DFT results

Crystal; Space group; Method; Remark; E_form [eV per atom]; experiment
OsCaS₃; I4/mcm, no. 140; MACE-MPA-0 (machine-learned potential); -; -0.71; -
Sr2Zn2MnF12; P-1; PBE+U; -; -3.14; -
Ag₃W₄; Fmm2, no. 42; DFT-r2SCAN; -; 0.44; -
Sn₂BiLiO₆; P4/mmm, no. 123; DFT-r2SCAN; -; -1.54; -
Sn₂ZrS₃Se₃; P3m1, no. 156; PET-OMat-S (machine-learned potential); doubtful: it includes the strain energy of another functional's geometry; -0.71; -
B20 chromium monosilicide; -; MACE-MPA-0 (machine-learned potential); -; -0.31; formation enthalpy = -15 kcal/mol (298 K)
CsRbF2; P4/mmm; SevenNet-l3i5+D3(BJ) (machine-learned potential); -; -2.68; -
lithium auride (LiAu); R3̄m, no. 166; DFT-PBEsol; -; -0.38; -